DFT results

With revPBE, we obtain for a neutral Cd_Te center (next to 4 Hg) in trigonal CdHg2Te3 in P3m1, No. 156 (relative to the pure elements, supercell of 24 atoms) (remark: doubtful: it includes the strain energy of another functional's geometry) a defect formation energy of 2.31 eV.
Calculations on a neutral Ga vacancy in InGaZnO4 in R3m (28-atom cell, from the pure elements) with MACE-MPA-0 (machine-learned potential) yield a defect formation energy of 8.09 eV.
Calculations on a neutral v_Ga center (site 5 of 5) in trigonal ordered Ga0.625Al0.375N in P3m1, No. 156 (relative to the pure elements, supercell of 48 atoms) with r2SCAN meta-GGA yield a defect formation energy of 7.43 eV.
Calculations on a neutral S_Se center in trigonal ordered PbS0.5Se0.5 in P3m1, No. 156 (relative to the pure elements, supercell of 36 atoms) with AM05 (remark: doubtful: it includes the strain energy of another functional's geometry) yield a defect formation energy of 0.01 eV.
With PBE+D3(BJ), we obtain for a neutral Mo vacancy (site 1 of 4) in Mo4SSe7 in P3m1 (36-atom cell, from the pure elements) a defect formation energy of 5.72 eV.
Calculations on a neutral v_N center (site 2 of 3) in orthorhombic ScGaAlN3 in Imm2, No. 44 (relative to the pure elements, supercell of 30 atoms) with revPBE (remark: doubtful: it includes the strain energy of another functional's geometry) yield a defect formation energy of 3.38 eV.
With vdW-DF-C09, we obtain for a neutral v_Y center in a sheet of Y2Se3 (35-atom host supercell, Y-rich regime) (remark: doubtful: it includes the strain energy of another functional's geometry) a defect formation energy of 7.90 eV.
With SevenNet-0 (machine-learned potential), we obtain for a neutral Ga_Sc center in trigonal ScCu2GaO4 in P-3m1, No. 164 (relative to the pure elements, supercell of 32 atoms) a defect formation energy of 4.14 eV.
Calculations on a neutral O_i center in trigonal HfPt2Se6 in P-3m1, No. 164 (relative to the pure elements, supercell of 36 atoms) with MACE-MPA-0 (machine-learned potential) (remark: doubtful: it includes the strain energy of another functional's geometry) yield a defect formation energy of -0.93 eV.
With MACE-MPA-0+D3(BJ) (machine-learned potential), we obtain for a neutral v_S center in trigonal SrMg2CS in P3m1, No. 156 (relative to the pure elements, supercell of 30 atoms) a defect formation energy of 4.38 eV.
Calculations on a neutral v_N center in rhombohedral InBNSb in R3m, No. 160 (relative to the pure elements, supercell of 28 atoms) with DFT (PBEsol) yield a defect formation energy of 1.32 eV.
Calculations on a neutral v_Al center (site 2 of 2) in defect chalcopyrite CdAl2S4 in I-4, No. 82 (relative to the pure elements, supercell of 35 atoms) with DFT (PBEsol) yield a defect formation energy of 6.72 eV.
With SevenNet-l3i5+D3(BJ) (machine-learned potential), we obtain for a neutral v_Ga center in zincblende GaP (32-atom host supercell, P-rich regime) a defect formation energy of 2.21 eV.
Calculations on a neutral v_S center (site 1 of 2) in rhombohedral ordered CdS0.5Se0.5 in R3m, No. 160 (relative to the pure elements, supercell of 32 atoms) with optB88-vdW (remark: doubtful: it includes the strain energy of another functional's geometry) yield a defect formation energy of 2.65 eV.
Calculations on a neutral v_S center (next to 1 Mo and 2 Ti) in orthorhombic TiMo2ReS8 in Pmm2, No. 25 (relative to the pure elements, supercell of 24 atoms) with optB88-vdW (remark: doubtful: it includes the strain energy of another functional's geometry) yield a defect formation energy of 2.37 eV.
Calculations on a neutral Sn_Pb center (12-fold site) in tetragonal Pb2SnTiO6 in P4mm, No. 99 (relative to the pure elements, supercell of 30 atoms) with DFT (PBE) (remark: doubtful: it includes the strain energy of another functional's geometry) yield a defect formation energy of 0.30 eV.
Calculations on a neutral Fe-on-Bi antisite (site 1 of 2) in LaBi2FeO6 in R3 (30-atom cell, from the pure elements) with WC (remark: doubtful: it includes the strain energy of another functional's geometry) yield a defect formation energy of 0.85 eV.
With PBEsol+D3, we obtain for a neutral Ga_Al center in rhombohedral ordered Ga0.5Al0.5N in R-3m, No. 166 (relative to the pure elements, supercell of 32 atoms) (remark: doubtful: it includes the strain energy of another functional's geometry) a defect formation energy of 2.41 eV.
Calculations on a neutral Sn_Si center in tetragonal ordered Sn0.5Si0.5O2 in P-42_1m, No. 113 (relative to the pure elements, supercell of 24 atoms) with DFT-LDA (remark: doubtful: it includes the strain energy of another functional's geometry) yield a defect formation energy of 2.86 eV.
Calculations on a neutral Si_Ge center (site 8 of 15) in monoclinic ordered Ge0.9375Si0.0625 in Pm, No. 6 (32-atom host supercell, Si-rich regime) with MACE-MPA-0 (machine-learned potential) yield a defect formation energy of 0.05 eV.
Calculations on a neutral v_Ba center in ThCr2Si2-type BaPd2As2 in I4/mmm, No. 139 (relative to the pure elements, supercell of 25 atoms) with r2SCAN meta-GGA (remark: doubtful: it includes the strain energy of another functional's geometry) yield a defect formation energy of 4.02 eV.
With DFT (PBE), we obtain for a neutral Li interstitial in rock-salt BaS in Fm-3m (32-atom cell, Ba-rich) a defect formation energy of 0.52 eV.
With DFT (PBEsol), we obtain for a neutral Te-on-Hf antisite in a sheet of HfTe2 (36-atom cell, Hf-rich) a defect formation energy of 4.37 eV.
With r2SCAN meta-GGA, we obtain for a neutral v_N center in rhombohedral Hf2CN in R-3m, No. 166 (relative to the pure elements, supercell of 32 atoms) (remark: doubtful: it includes the strain energy of another functional's geometry) a defect formation energy of 3.79 eV.